DFT results

Compound & Space group & Theory & min. optical phonon freq. at Γ (imag. as negative) [cm^-1] \\
\hline
Al$_{2}$LiLu$_{3}$ & P4/mmm & HSE06 & 62.88 \\